Calculated properties

1. α-cristobalite SiO2(101) with 4.9 single silanols per nm², etch step (*O)SiF(CH3)2 + HF(g) + NH3(g) → *OH + NH3(g) + SiF2(CH3)2(g) (HF breaking the last Si-O back bond, with NH3 as the proton's relay), 1.63 nm² cell: HSE06-D3(BJ)//r2SCAN+rVV10 with a CCSD(T) cluster correction (remark: r2SCAN+rVV10 missed its lab check on barriers; a barrierless path may exist; a higher saddle may lie on the way; a proton is already shared or passed in the adsorbed state) activation barrier (from the adsorbed state) 1.01 eV, overall barrier (largest rise from any state to a later one, desorption included) 1.67 eV